First-principles data

Q: What does r2SCAN give for antiperovskite Sr3SnO (Pm-3m) (-3% biaxial strain in the (001) plane, other dimensions held)?
A: The power reflection coefficient at 589 nm is 32.77 %, the 589 nm refractive index is 3.149, the extinction coefficient k at 589 nm is 1.234, the 193 nm refractive index is 1.012 and the extinction coefficient k at 193 nm is 1.395.

Q: What does r2SCAN give for tetragonal ordered HgSnS1.5Te0.5 (P4mm)?
A: The power reflection coefficient at 589 nm is 42.94 %, the 589 nm refractive index is 3.618, the extinction coefficient k at 589 nm is 2.010, the 193 nm refractive index is 1.219 and the extinction coefficient k at 193 nm is 1.699.

Q: What does r2SCAN give for A15 Mo3Si (Pm-3n) (+1.5% biaxial strain in the (001) plane)?
A: The power reflection coefficient at 589 nm is 58.90 %, the 589 nm refractive index is 4.420, the extinction coefficient k at 589 nm is 3.694, the 193 nm refractive index is 1.789 and the extinction coefficient k at 193 nm is 2.703.

Task: estimate the BEEF-vdW result for EuMg2Ag4 (I4/mmm).
Answer: power reflection coefficient at 589 nm 74.42 %, 589 nm refractive index 1.222, extinction coefficient k at 589 nm 3.764, 193 nm refractive index 0.866 and extinction coefficient k at 193 nm 1.361

Q: What does PBEsol give for monoclinic magnesium vanadium oxide (MgV2O6) (C2/m) (remark: doubtful: two programs disagree under PBEsol)?
A: The power reflection coefficient at 589 nm is 17.93 % and the extinction coefficient k at 193 nm is 1.337.

Q: What does PBEsol give for orthorhombic Ti3Nb2ZrGe2Si (Amm2)?
A: The power reflection coefficient at 589 nm is 54.25 %, the 589 nm refractive index is 2.561, the 193 nm refractive index is 1.754 and the extinction coefficient k at 193 nm is 2.123.

Task: estimate the r2SCAN+rVV10 result for tetragonal Nb-Ag compound NbAg3 (P4/nmm) (uniaxially strained by -1.5% along [001]).
Answer: power reflection coefficient at 589 nm 67.67 %, 589 nm refractive index 2.097, extinction coefficient k at 589 nm 4.043, 193 nm refractive index 1.039 and extinction coefficient k at 193 nm 1.808

Task: estimate the LDA result for orthorhombic lead hafnium selenide (PbHfSe3) (Amm2).
Answer: power reflection coefficient at 589 nm 48.03 %, 589 nm refractive index 4.140, extinction coefficient k at 589 nm 2.333, 193 nm refractive index 1.458 and extinction coefficient k at 193 nm 1.697

Q: What does r2SCAN give for cubic barium bismuth oxide (BaBiO3) (Pm-3m)?
A: The power reflection coefficient at 589 nm is 1.991 %, the 589 nm refractive index is 1.311, the extinction coefficient k at 589 nm is 0.099, the 193 nm refractive index is 2.303 and the extinction coefficient k at 193 nm is 0.905.

Q: What does r2SCAN give for cubic SrTiO3 (Pm-3m) (remark: doubtful: two programs disagree under PBEsol)?
A: The power reflection coefficient at 589 nm is 18.96 % and the extinction coefficient k at 193 nm is 0.822.

Q: What does PBEsol give for orthorhombic CoSbTe (Pmn2_1)?
A: The power reflection coefficient at 589 nm is 55.73 %, the 589 nm refractive index is 4.775, the extinction coefficient k at 589 nm is 3.130, the 193 nm refractive index is 1.287 and the extinction coefficient k at 193 nm is 2.255.

Task: estimate the PBEsol result for Ta3W2Mo3 (Pmmm) (+1% biaxial strain in the (001) plane).
Answer: power reflection coefficient at 589 nm 52.67 %, 589 nm refractive index 2.979, extinction coefficient k at 589 nm 3.057, 193 nm refractive index 1.050 and extinction coefficient k at 193 nm 2.970

Q: What does PBEsol give for trigonal tungsten silicide (W2Si) (P-31m)?
A: The power reflection coefficient at 589 nm is 51.40 %, the 589 nm refractive index is 4.629, the 193 nm refractive index is 1.459 and the extinction coefficient k at 193 nm is 2.467.

Task: estimate the r2SCAN result for hexagonal Sr-Pd-Li compound SrPd3Li2 (P6/mmm).
Answer: power reflection coefficient at 589 nm 54.12 %, 589 nm refractive index 2.354, extinction coefficient k at 589 nm 3.046, 193 nm refractive index 0.923 and extinction coefficient k at 193 nm 1.547

Task: estimate the PBEsol result for BaAl2SnO6 (P4/mmm) (on the lattice of BaTi2SnO6).
Answer: power reflection coefficient at 589 nm 8.677 %, 589 nm refractive index 1.653, extinction coefficient k at 589 nm 0.449, 193 nm refractive index 2.037 and extinction coefficient k at 193 nm 1.104

Task: estimate the WC result for alpha-PtTi (ε = +4.5% along [010], all other strain components zero).
Answer: power reflection coefficient at 589 nm 50.36 %, 589 nm refractive index 3.514, extinction coefficient k at 589 nm 2.818, 193 nm refractive index 1.340 and extinction coefficient k at 193 nm 2.461

Q: What does LAK give for tetragonal PbCd3S3Se (P4/mmm)?
A: The power reflection coefficient at 589 nm is 30.59 %, the 589 nm refractive index is 3.452, the extinction coefficient k at 589 nm is 0.271, the 193 nm refractive index is 1.364 and the extinction coefficient k at 193 nm is 1.557.

Q: What does PBEsol give for monoclinic palladium antimonide (Pd3Sb4) (C2/m) (at 7.5 GPa)?
A: The power reflection coefficient at 589 nm is 64.26 %, the 589 nm refractive index is 2.673, the extinction coefficient k at 589 nm is 4.053, the 193 nm refractive index is 1.313 and the extinction coefficient k at 193 nm is 2.312.

Q: What does PBEsol give for monoclinic Ta-Pd compound TaPd7 (C2/m)?
A: The power reflection coefficient at 589 nm is 64.96 %, the 589 nm refractive index is 3.441, the 193 nm refractive index is 0.987 and the extinction coefficient k at 193 nm is 1.886.

Task: estimate the r2SCAN result for rhombohedral Ta-Ti compound Ta3Ti5 (R32).
Answer: power reflection coefficient at 589 nm 59.08 %, 589 nm refractive index 3.187, extinction coefficient k at 589 nm 3.691, 193 nm refractive index 0.983 and extinction coefficient k at 193 nm 2.436

Task: estimate the r2SCAN+D3(BJ) result for orthorhombic Ga4N2PAs (Pmm2).
Answer: power reflection coefficient at 589 nm 28.73 %, 589 nm refractive index 3.100, extinction coefficient k at 589 nm 0.767, 193 nm refractive index 1.759 and extinction coefficient k at 193 nm 1.758

Q: What does PBEsol give for cubic zirconium iridium boride (ZrIr3B) (Pm-3m) (same cell size and shape as SmIr3B)?
A: The power reflection coefficient at 589 nm is 45.46 %, the 589 nm refractive index is 4.874, the extinction coefficient k at 589 nm is 1.116, the 193 nm refractive index is 1.848 and the extinction coefficient k at 193 nm is 1.833.

Task: estimate the PBEsol result for tetragonal BiMnNO (P4/nmm) (at 12 GPa).
Answer: power reflection coefficient at 589 nm 50.48 %, 589 nm refractive index 3.593, extinction coefficient k at 589 nm 2.816, 193 nm refractive index 2.594 and extinction coefficient k at 193 nm 2.037

Task: estimate the r2SCAN result for tetragonal Ca-Co-Ni-Ga compound CaCoNiGa2 (P4_2/mmc).
Answer: power reflection coefficient at 589 nm 54.45 %, 589 nm refractive index 2.541, extinction coefficient k at 589 nm 3.127, 193 nm refractive index 1.594 and extinction coefficient k at 193 nm 1.652

Task: estimate the revTPSS result for hexagonal Hf4C2AsS (P-6m2).
Answer: power reflection coefficient at 589 nm 45.70 %, 589 nm refractive index 2.933, extinction coefficient k at 589 nm 2.477, 193 nm refractive index 2.261 and extinction coefficient k at 193 nm 2.029

Q: What does HSE06+BSE give for rhombohedral zinc aluminum tin oxide (ZnAl2SnO6) (R3)?
A: The power reflection coefficient at 589 nm is 10.63 % and the 589 nm refractive index is 1.967.

Task: estimate the PBEsol result for orthorhombic SnHgAg2S2Se2 (Fmm2).
Answer: power reflection coefficient at 589 nm 27.28 %, 589 nm refractive index 2.783, 193 nm refractive index 1.975 and extinction coefficient k at 193 nm 1.860

Q: What does r2SCAN give for CeTeF (P4/nmm)?
A: The power reflection coefficient at 589 nm is 28.27 %, the 589 nm refractive index is 3.144, the extinction coefficient k at 589 nm is 0.600, the 193 nm refractive index is 1.337 and the extinction coefficient k at 193 nm is 1.803.

Task: estimate the OFR2 result for tetragonal ZrMoCN (P4mm).
Answer: power reflection coefficient at 589 nm 56.59 %, 589 nm refractive index 2.354, extinction coefficient k at 589 nm 3.232, 193 nm refractive index 2.094 and extinction coefficient k at 193 nm 2.063

Task: estimate the PBEsol result for tetragonal Zr-Ag compound Zr2Ag5 (I4/mmm).
Answer: power reflection coefficient at 589 nm 64.44 %, 589 nm refractive index 2.390, extinction coefficient k at 589 nm 3.923, 193 nm refractive index 1.048 and extinction coefficient k at 193 nm 1.615

Task: estimate the rev-vdW-DF2 result for HfZrVSe6 (R3).
Answer: power reflection coefficient at 589 nm 34.82 %, 589 nm refractive index 2.725, extinction coefficient k at 589 nm 1.687, 193 nm refractive index 1.865 and extinction coefficient k at 193 nm 1.595

Q: What does SG4 give for Ca2TlGaN2 (P4mm)?
A: The power reflection coefficient at 589 nm is 29.22 %, the 589 nm refractive index is 2.280, the extinction coefficient k at 589 nm is 1.458, the 193 nm refractive index is 1.341 and the extinction coefficient k at 193 nm is 1.568.